Computed values

Crystal	Symmetry	Functional	Bulk modulus [GPa]
BiHgMg2Na7O12Te	C2, no. 5	DFT (r2SCAN)	89
HgTe5 (mercury telluride)	P3_221, no. 154	DFT (r2SCAN)	15